tricarbonyl(1,3-cyclohexadiene)ruthenium adsorbed on hydroxylated monoclinic HfO2(-111), with 2.3 terminal OH and 2.3 bridging OH per nm², coverage 0.76 × 10¹⁴ cm⁻², molecular state by r2SCAN+rVV10 => deformation energy of the surface 0.13 eV, E(adsorbate in adsorbed geometry) − E(relaxed free adsorbate) 0.03 eV, adsorbate-surface interaction energy relative to the deformed fragments -1.23 eV, nonlocal dispersion contribution to the adsorption energy -0.56 eV
reaction Ru(C2H5)(Cp)* → Ru(C2H5)* + (Cp)* on Ru(0001) by RPBE//rev-vdW-DF2 (remark: this method puts whole depositions too far uphill) => ΔE of reaction with adsorbates at infinite separation -0.54 eV